Computed values

parkerite-type Pd3Bi2Se2, r²SCAN geometry, cell setting with c < b < a; r2SCAN + Boltzmann transport with a constant relaxation time (remark: this method missed its lab check on Hall coefficients for a constant mean free path; the mean Hall coefficient's sign depends on the scattering that is assumed); ordinary Hall coefficient R_0 in the weak-field limit at 295 K, averaged over directions (negative for electron-like carriers) 3.12 ×10⁻¹⁰ m³/C
Pca2₁ HfO2 with 6.25% Sc on cation sites, compensated by vacancies on 1.56% of O sites, (001) film, -1% biaxial strain, Hf30Sc2O63 SQS cell, single domain, axis 1 = long axis, axis 3 ∥ P (fluorite reference); r2SCAN+rVV10 (remark: not checked against measurements); stress-form piezoelectric constant (e33) -0.97 C m⁻²; stress-form piezoelectric constant (e31) -0.99 C m⁻²; stress-form piezoelectric constant (e32) -1.33 C m⁻²; stress-form piezoelectric constant (e15) -0.10 C m⁻²; stress-form piezoelectric constant (e24) 0.68 C m⁻²
a free-standing (011) film of 4 cation layers cut from polar orthorhombic (Pca21) ZrO2, polar axis c, 1×2 cell, with 1 × (O²⁻ added on the positive face and O²⁻ taken off on the negative face) per 76 Å² cell, faces named by its polarization as cut; one-shot HSE06 on r2SCAN+rVV10 orbitals and geometries (remark: not checked against measurements; the film left that phase as it relaxed, and what it became depends on the search; the k-mesh can miss a band edge); ionization energy I at the face with positive polarization charge 7.33 eV; IE of the P⁻ face 6.61 eV; electron affinity of the positive polar surface 2.34 eV; electron affinity of the negative polar surface 1.62 eV; calculated band-gap energy (counting any surface states) 5.0 eV
(0001) facet of LaF3, ligand transfer F* + SiCl(CH3)3 → Cl* + SiF(CH3)3, which hands Cl to a top La atom (originally bonded to 9 F), 1.33 nm² supercell; rev-vdW-DF2//r2SCAN+rVV10 (remark: r2SCAN+rVV10 missed its lab check on barriers; includes a rearrangement after desorption); effective activation energy E_a,eff (largest uphill climb from any state to a later one, desorption included) 0.78 eV